Computed values

We ran PBE on ordered In<sub>1.5</sub>Al<sub>0.5</sub>O<sub>3</sub> (R3, rhombohedral) (remark: doubtful) and found that its hole effective mass (harmonic mean over directions) is 1.676 m0. When an isolated sheet of 2H-WSSe (3 layers) is calculated with LDA, the hole effective mass (harmonic mean over directions) is 1.045 m0. When an isolated sheet of ordered GeS<sub>0.5</sub>Se<sub>0.5</sub> (Pm, monoclinic) (2 layers) is calculated with rev-vdW-DF2, the hole effective mass (harmonic mean over directions) is 0.321 m0. We ran PBE+D3(BJ) on ordered WS<sub>0.5</sub>Se<sub>1.5</sub> (C2/m, monoclinic) and found that its hole effective mass (harmonic mean over directions) is 0.810 m0. When PbSnO<sub>2</sub>Cl<sub>2</sub> (Pc, monoclinic) is calculated with optB88-vdW, the hole effective mass (harmonic mean over directions) is 1.842 m0. When VCrF6 (R-3) is calculated with r2SCAN (remark: doubtful), the hole effective mass (harmonic mean over directions) is 6.495 m0. We ran LDA on SnGeBi<sub>4</sub>Te<sub>8</sub> (Cm, monoclinic) (remark: doubtful: the gap is so narrow that the bands may be inverted) and found that its hole effective mass (harmonic mean over directions) is 0.168 m0. We ran WC on ordered Cd<sub>0.25</sub>Zn<sub>0.75</sub>O (Cm, monoclinic) (remark: doubtful: the gap is so narrow that the bands may be inverted) and found that its hole effective mass (harmonic mean over directions) is 0.194 m0. We ran PBE on MgTa<sub>2</sub>O<sub>6</sub> (Amm2, orthorhombic) (remark: doubtful) and found that its hole effective mass (harmonic mean over directions) is 3.393 m0. We ran PBE on ordered Mg<sub>0.5</sub>Zn<sub>0.5</sub>Se (R3m, rhombohedral) and found that its hole effective mass (harmonic mean over directions) is 0.322 m0, its G<sub>H</sub> is 20.16 GPa, its Young's modulus (Voigt–Reuss–Hill average) is 53.29 GPa, its single-crystal elastic constant C11 is 81.88 GPa and its single-crystal elastic constant C12 is 35.53 GPa. When ordered Sn<sub>0.75</sub>Ge<sub>0.25</sub>Se<sub>2</sub> (P2/m, monoclinic) is calculated with r2SCAN+D3(BJ) (remark: doubtful), the hole effective mass (harmonic mean over directions) is 0.458 m0. When ordered Na<sub>2</sub>Se<sub>2.5</sub>S<sub>0.5</sub> (Cm, monoclinic) is calculated with PBEsol, the hole effective mass (harmonic mean over directions) is 0.406 m0 and the ΔE<sub>mix</sub> vs. Cmc21 Na<sub>2</sub>S<sub>3</sub> and Cmc21 Na<sub>2</sub>Se<sub>3</sub> is 18.22 meV/atom. We ran PBEsol on NaLiTa<sub>2</sub>O<sub>6</sub> (R3, rhombohedral) (remark: doubtful) and found that its hole effective mass (harmonic mean over directions) is 2.602 m0. We ran PBEsol on LiNbO<sub>3</sub> (C2/m, monoclinic) and found that its hole effective mass (harmonic mean over directions) is 1.481 m0. We ran PBEsol+U on TiGeSi<sub>2</sub>O<sub>8</sub> (C2, monoclinic) and found that its hole effective mass (harmonic mean over directions) is 2.574 m0. When In<sub>2</sub>Ga<sub>2</sub>AlP<sub>5</sub> (Cm, monoclinic) is calculated with r2SCAN, the hole effective mass (harmonic mean over directions) is 0.258 m0.